transition-state theory on optB88-vdW//r2SCAN+rVV10 (no better than guessing on published processes) predicts that the initial uptake of BCl3 with no inhibitor on bare Si(100), with buckled dimers (p(2×2)) versus dried amorphous SiO2, with strained, exposed Si and 1.4 free OH per nm² (precursor partial pressure 10 Pa) (remark: r2SCAN+rVV10 missed its lab check on sticking probabilities; first steps on ideal surfaces, not a film's selectivity; one patch of a glass that a learned potential made; the limits are for a further step that takes 1 s or no time; the slab has a lower form; this approach missed its lab check on selectivity; uptake on bare Si may be too high) has a lower limit of log10 of the uptake rate on bare Si over that on dried SiO2 (400 °C) of 1.4, a lower limit of log10 of the uptake rate on bare Si over that on dried SiO2 (500 °C) of 0.0, a lower limit of log10 of the uptake rate on bare Si over that on dried SiO2 (600 °C) of -1.4, a upper limit of log10 of the uptake rate on bare Si over that on dried SiO2 (400 °C) of 3.6, a upper limit of log10 of the uptake rate on bare Si over that on dried SiO2 (500 °C) of 5.4 and a upper limit of log10 of the uptake rate on bare Si over that on dried SiO2 (600 °C) of 6.6.
LAK on r2SCAN geometries gives an In atom (neighbours O at 2.12, 2.13, 2.21, 2.25, 2.25 and 2.35 Å; nearest metal Zn at 2.87 Å; 4.93 Å from the defect) at an O vacancy (charge +1; the missing O was bonded to 1 In, 1 Ga and 1 Zn; nearest metals Ga at 1.8 Å, In at 2.3 Å, Zn at 2.6 Å, Ga at 3.4 Å and Zn at 3.5 Å) in amorphous mixed oxide of indium, gallium and zinc in the atomic proportions 2:1:1 (remark: not checked against measurements; a learned potential made the glass; it may ionize in a larger cell; the isotropic part lacks core polarization; this form is never the stable one in HSE06) an isotropic ¹¹⁵In hyperfine coupling of 101 MHz, a principal ¹¹⁵In hyperfine value (smallest in size) of 98.0 MHz, a principal ¹¹⁵In hyperfine value (middle in size) of 99.0 MHz and a principal ¹¹⁵In hyperfine value (largest in size) of 107 MHz.
r2SCAN+rVV10 predicts that F2 adsorbed on fluorinated β-Ga2O3(010), with 2.9 terminal F and 8.7 bridging F per nm² (coverage 0.73 per nm², intact) (remark: the surface is metastable, as it has a lower form; at best metastable, as a reacted form is lower in r2SCAN+rVV10) has a shortest bond from adsorbate F to surface Ga of 2.35 Å and a largest change in F-F bond length on adsorption of 0.041 Å.
r2SCAN+rVV10 predicts that atomic H adsorbed on TiN(111), with a full layer of O in the places of the next N, and H on one O in three (coverage 1.08 per nm², reacted: H2 (with H from the surface, unbound)) (remark: not checked against measurements; an idealized termination; other products may be lower) has a reactive adsorption energy from the gas (negative if exothermic) of -2.60 eV.
B2GP-PLYP-D3(BJ)//ωB97X-D3(BJ) predicts that the reaction OsOCl2(g) + e⁻ → OsOCl(g) + Cl⁻(g) (remark: not checked against measurements; includes a large, rough spin-orbit shift) has a thermochemical threshold energy at 0 K of 0.29 eV.
HSE06 on r2SCAN+rVV10 geometries predicts that a superlattice of alternating rutile TiO2 and SnO2 layers in the (110) orientation (space group Pm, 1 then 1 cation planes repeated, no applied stress) (remark: not checked against measurements) has a theoretical band gap of 3.7 eV.
ωB97M-V//ωB97X-D3(BJ) gives the gas-phase reaction CrO3⁻ → CrO2⁻ + O (remark: not checked against measurements; unsure, as CCSD(T) disagrees; the double hybrid and the other functionals disagree) a dissociation energy at 0 K of 5.41 eV.
r2SCAN ΔSCF on HSE06 geometries gives an Al atom (bonded to 3 O at 1.74 to 1.80 Å and 1 N at 1.88 Å; 1.4 Å into the amorphous Al2O3 from the interface) in a stack of amorphous Si3N4 capped with amorphous Al2O3 (remark: atoms' shifts narrowly missed their lab check; one small model of the interface; the frozen core made Al's shifts 12% off in test molecules) a core-level Al 2p binding-energy shift (relative to the mean line inside the amorphous Al2O3) of 0.12 eV.
PBE0-D3(BJ)//ωB97X-D3(BJ) gives the gas-phase abstraction pathway from Zn(C2H5)2 + CH3 to Zn(CH3CH)(C2H5) + CH4 (remark: the same calculation in ωB97M-V missed its lab check on activation energies) an activation enthalpy at 298 K (from separated reactants, doublet path) of 25.9 kJ/mol.
ωB97M-V//ωB97X-D3(BJ) predicts that the gas-phase dissociative electron attachment e⁻ + AuH → Au + H⁻ (remark: not checked against measurements) has a thermochemical threshold energy at 0 K of 2.19 eV.
ωB97M-V//ωB97X-D3(BJ) predicts that gas-phase O⁺ formation via e⁻ + BiO → Bi + O⁺ + 2e⁻ (remark: not checked against measurements) has a thermochemical threshold energy at 0 K of 17.31 eV.
RPBE on r2SCAN geometries gives a substitutional manganese impurity at the carbon site in tantalum monocarbide (space group Fm-3m, cubic) (remark: not checked against measurements) a solution energy (against bulk Mn and diamond) of 4.93 eV.
HSE06 ΔSCF on r2SCAN+rVV10 geometries predicts that a C atom (bonded to 3 H and C; C-C 1.50 Å) of gaseous N,N'-dimethyl-2,4-pentanediimine (enamine) (Hnacnac) (molecule in isolation) has a core-level C 1s binding energy (from the vacuum level, calibrated to one measured line) of 290.73 eV and a core-level C 1s binding-energy shift (relative to C bonded to 4 H in gaseous CH4) of -0.11 eV.
r2SCAN meta-GGA gives the Σ17 (223)[1-10] symmetric tilt grain boundary in rock-salt ZrN a shortest N-N distance of 2.66 Å, a shortest N-Zr distance of 2.08 Å and a shortest Zr-Zr distance of 3.01 Å.
RPBE//r2SCAN+rVV10 gives the etch step (*N)2(*NH)Si(OH) + H2O(g) → (*N)2Si(OH)2···*NH2 (H2O adding across the Si-N back bond (to *NH)) on β-Si3N4(0001) with NH2 and NH coverages of 6.0 and 6.0 nm⁻² (in-plane cell area of 1.50 nm²) (remark: not checked against measurements) an adsorption energy before reaction (negative if bound) of -0.25 eV and a reaction energy (from the separated reactants to the product) of 1.73 eV.
r2SCAN meta-GGA predicts that S on Si's site in 4H-SiC (space group P63mc) (in its lowest form at each charge) (remark: the same atoms are lower as another defect; not checked against measurements) has a transition level above valence band (+1/0) of 1.75 eV, a pressure coefficient of the transition level's height above the valence band (+1/0) of 13 meV/GPa and a pressure coefficient of the transition level's depth below the conduction band (+1/0) of -10 meV/GPa. In experiments on SiC (4H, P63mc), the defect level below the conduction band is 275 meV, or 0.275 eV (for S, donor, hexagonal site (assignment uncertain), Hall effect).
r2SCAN+rVV10 predicts that Hf0.5Zr0.5O2:Ce (6.25 cat%) in the monoclinic P21/c phase (εxx = εyy = -1% referred to the polar phase's (111) plane, this phase's own lowest-energy orientation, one SQS realization, Hf15Zr15Ce2O64) (remark: the monoclinic phase is strongly distorted) has an effective coordination number of Ce of 6.4, a mean bond length of Ce of 2.257 Å, an effective coordination number of Hf of 6.3, a mean bond length of Hf of 2.114 Å, an effective coordination number of Zr of 6.3 and a mean bond length of Zr of 2.131 Å.
PW6B95-D3(BJ)//ωB97X-D3(BJ) predicts that the reactant complex of the gas-phase abstraction Pt(CH3)2(cod) + H → Pt(CH2)(CH3)(cod) + H2 (doublet; cod: 1,5-cyclooctadiene) (remark: not checked against measurements) has an enthalpy at 298 K relative to the separated reactants of -87.2 kJ/mol.
PBEsol on HSE06 geometries gives the mean line of the regular Si atoms inside the amorphous SiO2 in a stack of SiO2 on Si0.75Ge0.25(001) strained to Si (remark: one small model of the interface; the alloy is an ordered stand-in; the frozen core made Si's shifts 12% too large in test molecules) a standard deviation over atoms of the initial-state Si 2p shift of 0.22 eV.
r2SCAN+rVV10//rev-vdW-DF2 gives CH3I adsorbed on Al-terminated RuAl(100) (remark: the same calculation in rev-vdW-DF2 missed its lab check on binding energies) a harmonic free energy of adsorption at 10 Pa (200 °C) of 0.56 eV, a harmonic free energy of adsorption at 10 Pa (300 °C) of 0.77 eV and a harmonic free energy of adsorption at 10 Pa (400 °C) of 0.98 eV.
B2GP-PLYP-D3(BJ)//ωB97X-D3(BJ) gives the gas-phase dissociative ionization e⁻ + Ru(EtCp)Me(CO) → RuMe(CO)⁺ + EtCp + 2 e⁻ (remark: not checked against measurements) a thermochemical threshold energy at 0 K of 11.75 eV.
ωB97M-V//r2SCAN+rVV10 predicts that the reaction O-H* + ZrCl4 → O-ZrCl3* + HCl on a-SiO2 (4.1 OH/nm²) (supercell area of 1.45 nm²) (remark: not checked against measurements; one patch of a glass that a learned potential made; the slab has a lower form) has a reaction energy (from the separated reactants to the adsorbed products) of -1.14 eV, a reaction energy (from the separated reactants to the separated products) of -0.66 eV and a desorption energy of the gaseous product of 0.48 eV.
GGA-PBEsol predicts that a coherent, periodic (001) multilayer of perovskite-phase SrTiO3 and BaZrO3 (3 and 1 cation planes in turn, stress-free, space group Pc, pseudocubic axes a ≤ b, single domain at 0 K and fixed strain) (remark: the same calculation in r2SCAN+rVV10 missed its lab check; the cell is polar, so this may be a frozen ferroelectric's response; omits the quantum motion that keeps real SrTiO3 non-polar) has a mean static permittivity of 61.7, a static permittivity normal to the layers of 85.4, a static permittivity along a of 49.9, a static permittivity along b of 49.9 and a static permittivity along c of 85.4.
r2SCAN+rVV10 predicts that the etch step (*Ge)2(*SiCl)SiCl → the surface without it + SiCl2(g) (SiCl2 leaving, with its neighbour's Cl; Ge in place of two of the site's Si neighbours) on Si(100)-(2×1), with one Cl on each dimer atom (1.18 nm² cell) (remark: the saddle may be that of another motion) has a zero-point correction to the activation barrier of -0.10 eV.
ωB97M-V/SMD//B3LYP-D4 gives silicon–fluorine bond scission in Si(OH)2F-F on reaction with OH⁻ under aqueous conditions (microsolvated by 3 extra waters, 1 mol/L etchant, associative route) (remark: this method missed its lab check) a Gibbs energy barrier at 25 °C (largest rise from the reactants or any minimum reached first) of 54.1 kJ/mol, a log10 of the Eyring rate per bond in s⁻¹ (25 °C, 1 mol/L of etchant) of 3.3 and a log10 of the second-order Eyring rate constant per bond in L mol⁻¹ s⁻¹ (25 °C, dilute limit) of 9.6.
HSE06 + one-dimensional multiphonon theory gives Os_Hf in monoclinic hafnium dioxide (total magnetic moment 2 μB for q = +2 and 3 μB for q = +1) (remark: a lower electronic state was found; the carrier changes its orbital on the way; the host also self-traps holes; from an extrapolated curve; other routes probably dominate; such values missed their lab check badly, and real capture can be far faster) a direct multiphonon capture cross-section at 300 K (hole capture at charge +1) of 1.5e-18 cm², a direct multiphonon capture cross-section at 150 K (hole capture at charge +1) of 2.4e-19 cm², a direct multiphonon capture cross-section at 450 K (hole capture at charge +1) of 3.1e-18 cm², a direct multiphonon capture coefficient at 300 K (hole capture at charge +1) of 9.8e-12 cm³/s and an activation energy of the capture cross-section near 300 K (hole capture at charge +1) of 0.05 eV.
PBEsol + defect scattering theory gives Hf_Ir in Ir (iridium) (space group #225) (remark: spin-orbit coupling would change it) a residual resistivity in the dilute limit of 2.97 μΩ cm per at.%.
rev-vdW-DF2 predicts that the Rh(CH3)Cl2 adsorbate on the Al/Rh-terminated RhAl(110) facet has a net Bader charge on the adsorbate of -1.25 e, a work function change on adsorption (one adsorbate per 1.01 nm²) of 0.01 eV and a highest harmonic wavenumber of the adsorbate of 3089 cm-1.
LAK on r2SCAN geometries gives an O atom (bonded to 2 In and 1 Zn at 1.94 to 2.14 Å) in amorphous mixed oxide of indium, gallium and zinc in the atomic proportions 3:1:2 (defect-free, melt-quenched sample 5) (remark: such values missed their lab check; a learned potential made the glass; the sign means little, as η is near 1) a quadrupole coupling C_Q of ¹⁷O of -5.49 MHz.
DFT-LDA gives Zn/Nb co-substituted wurtzite GaN with cation-site fractions of 16.7% Zn and 8.33% Nb (cell and ions relaxed to zero stress, one Ga36Zn8Nb4N48 SQS cell, single ferroelectric domain) (remark: the same calculation in r2SCAN+rVV10 missed its lab check) a piezoelectric constant d33 of 4.0 pm/V, a piezoelectric constant d31 of -1.8 pm/V, a piezoelectric constant d15 of -3.2 pm/V and a piezoelectric constant d33,f of a clamped film (along c) of 2.84 pm/V.
scalar-relativistic Hartree-Fock gives an isolated system of one neutral helium atom and one neutral thallium atom (lowest electronic state found, relative to the separated-atom limit) (remark: not checked against measurements; lacks spin-orbit coupling, which matters here) an interaction energy (2 Å apart) of 0.890 eV, an interaction energy (2.2 Å apart) of 0.480 eV, an interaction energy (2.4 Å apart) of 0.258 eV, an interaction energy (2.6 Å apart) of 0.137 eV and an interaction energy (2.8 Å apart) of 0.072 eV.
LAK on r2SCAN geometries gives a Ga atom (bonded to 4 O; to 5 O without the defect; 3.88 Å from the defect) at interstitial H (charge -1; as H on metal; nearest metals Zn at 1.7 Å, Zn at 1.8 Å, In at 2.2 Å, Zn at 2.5 Å and In at 3.2 Å) in amorphous InGaZnO4 (remark: such values missed their lab check; a learned potential made the glass; usually not the lowest form at this charge) a quadrupole coupling C_Q of ⁷¹Ga of -23.1 MHz.